Calculated properties

With r2SCAN+rVV10, we obtain for the reaction O-[C3H9Si]* + Mo(NtBu)2(NMe2)2 → O-Mo(NtBu)2(NMe2)* + [C3H9Si]NMe2 (Mo(NtBu)2(NMe2)2 = bis(tert-butylimido)bis(dimethylamido)molybdenum) at a full inhibitor layer of (dimethylamino)trimethylsilane (bound by SiMe3(NMe2) + H* → SiC3H9* + C2H7N; 2.8 per nm²) on amorphous SiO2 with 4.1 OH per nm² (1.45 nm² cell) (remark: not checked against measurements; one patch of a glass that a learned potential made; the slab has a lower form) a reaction energy (from the separated reactants to the adsorbed products) of 1.22 eV and a reaction energy (from the separated reactants to the separated products) of 0.14 eV. With rev-vdW-DF2, we obtain for the reaction MoCl4* + Si* → MoCl3* + SiCl* on Si-terminated hexagonal MoSi2(10-11) (remark: this method puts whole depositions too far uphill; the surface itself rearranges) a reaction energy (each species adsorbed separately) of -0.85 eV.